Simulation summary

Formula, Space group, Case, Method, Remark, Result
orthorhombic TiSi2O6, C222, "neutral F interstitial defect (F_i), 36-atom cell, from the pure elements", PBE, -, formation energy -0.05 eV
trigonal Cd4Zn2S3Se3, P3m1, "Br at the S position (Br_S) (next to 1 Cd and 3 Zn), 1 in 9", PBEsol, "doubtful: the moment doesn't fit the electron count, so bands are partly filled on this k-mesh", net spin moment of the cell 0.533 μB; largest spin moment on one atom 0.026 μB